Computed values

Q: What does r2SCAN give for a neutral Sb vacancy (8-fold site) in AgTa2Sb3 [P-4m2] (24-atom cell, from the pure elements)?
A: The formation energy is 2.78 eV.

Q: What does LAK give for a (10-10)-oriented surface of LuF₃ [P-3m1] (13.4 Å thin film) (remark: doubtful: it includes the strain energy of another functional's geometry)?
A: The surface energy is 0.53 J/m2.

Task: estimate the PBE result for Y₂Si₃N₄O₃ [P-42₁m] (remark: doubtful: it includes the strain energy of another functional's geometry).
Answer: formation energy -2.02 eV/atom

Task: estimate the PBEsol result for Pt₅Au₃Ag₂ [P1].
Answer: mean distance from Pt to its 12 nearest neighbours 2.816 Å

Q: What does r2SCAN give for PbNbO₃ [Pm-3m]?
A: The bulk modulus is 195 GPa.

Q: What does PBE give for a neutral Ga vacancy in zinc-blende GaP [F-43m] (32-atom cell, P-rich) (remark: doubtful: it includes the strain energy of another functional's geometry)?
A: The formation energy is 3.22 eV.

Q: What does PBE give for a neutral tin vacancy (V_Sn) (site 2 of 2) in Sn₃Si₄Ge₇ [I-4m2] (supercell size: 28 atoms)?
A: The mean outward shift of the defect site's first shell of neighbours is -0.327 Å and the largest shift of a host atom is 0.327 Å.

Q: What does PET-OMat-S (machine-learned potential) give for MnNiTe₂ [R-3m] (remark: without LO-TO splitting)?
A: The highest zone-center phonon is 160 cm-1.